Calculated properties

formula & symmetry & functional & density of states N(E) averaged over approximately E$_{F}$ ± 0.4 eV [states/eV per atom] \\
\hline
Ca-Mg-Cu compound CaMgCu & P31m & r2SCAN meta-GGA & 0.574 \\
calcium zinc silicide (CaZnSi) & P6$_{3}$/mmc & r2SCAN meta-GGA & 0.238 \\